Formula; System; Functional; Remark; Result
amorphous WO₃ slab with a surface OH density of 4.1 per nm², modeling the native oxide on tungsten; "reaction O-[C5H13O2Si]* + HfCl4 → O-HfCl3* + [C5H13O2Si]Cl at a full inhibitor layer of trimethoxy(propyl)silane (bound by Si(nPr)(OMe)3 + H* → SiC5H13O2* + CH4O; 2.0 per nm²), less one molecule per cell,, 1.46 nm² supercell"; HSE06-D3(BJ)//r2SCAN+rVV10; "not checked against measurements; one patch of a glass that a learned potential made; the by-product is still bonded"; reaction energy (from the separated reactants to an intermediate that still holds the by-product) 0.57 eV
bare NiAl(110) slab; "reaction Ru(tmm)(CO)3 → C7H5O3Ru* + H* (by C-H scission; Ru(tmm)(CO)3 = tricarbonyl(trimethylenemethane)ruthenium), 0.92 nm² supercell"; rev-vdW-DF2//r2SCAN+rVV10; not checked against measurements; reaction energy (from the separated reactants to the adsorbed products, with the surface annealed) -0.85 eV
bare (0001) face of ruthenium; "reaction RuO4 → RuO3* + O* at a full inhibitor layer of (dimethylamino)dimethyl(octyl)silane (bound by SiMe2(nOct)(NMe2) → SiC12H28N* + ½ H2; 1.9 per nm²), 1.57 nm² supercell"; rev-vdW-DF2//r2SCAN+rVV10; "not checked against measurements; its electronic state is in doubt"; reaction energy (from the separated reactants to the adsorbed products) -4.70 eV
bare TiN(100) slab; "reaction Ru(EtCp)(NC4H4) → C11H12NRu* + H* (by C-H scission, on the surface's metal atoms; Ru(EtCp)(NC4H4) = (ethylcyclopentadienyl)(pyrrolyl)ruthenium), 1.16 nm² supercell"; r2SCAN+rVV10; not checked against measurements; reaction energy (from the separated reactants to the adsorbed products) -1.63 eV
bare (110) face of molybdenum; reaction Ru(acac)2(CO)2 → Ru(acac)(CO)2* + acac* (Ru(acac)2(CO)2 = bis(acetylacetonato)dicarbonylruthenium), 1.54 nm² supercell; optB88-vdW//r2SCAN+rVV10; "not checked against measurements; a structure isn't fully relaxed"; reaction energy (from the separated reactants to the adsorbed products) -5.52 eV
H/Si₀.₅Ge₀.₅(100)-(2×1) (two H per dimer, one on each atom); reaction MoO2Cl2 → MoO2Cl2* (in which the surface's Ge-Si bond parts), 1.22 nm² supercell; HSE06-D3(BJ)//r2SCAN+rVV10; "not checked against measurements; a structure isn't fully relaxed; one random arrangement of the alloy"; reaction energy (from the separated reactants to the adsorbed products, with the surface annealed) -1.29 eV
wurtzite CoO(0001) with 5.7 bridging OH per nm² (a model of cobalt's native oxide); "reaction [C6H5N]H* + MoO2Cl2 → [C6H5N]MoOCl2(OH)* at a full inhibitor layer of aniline (bound by aniline + OH* → C6H6N* + H2O; 3.6 per nm²), 1.40 nm² cell"; r2SCAN+rVV10; "not checked against measurements; other bonds change too"; reaction energy (from the separated reactants to the adsorbed products) -1.43 eV
amorphous Al₂O₃ surface bearing 7.2 OH groups per nm²; "reaction GaCl3 → GaCl2* + Cl* at a full inhibitor layer of aniline (bound by aniline + OH* → C6H6N* + H2O; 4.5 per nm²), less one molecule per cell,, 1.11 nm² supercell"; ωB97M-V//r2SCAN+rVV10; "not checked against measurements; one patch of a glass that a learned potential made; the slab has a lower form"; reaction energy (from the separated reactants to the adsorbed products) -1.76 eV